Ru3Ni [Pmm2, orthorhombic], -1.5% biaxial strain parallel to (001); LAK; V/N: 13.2 A^3/atom
ZnCuSi2O6 [R3, rhombohedral]; DFT-PBEsol; V/N: 9.0 A^3/atom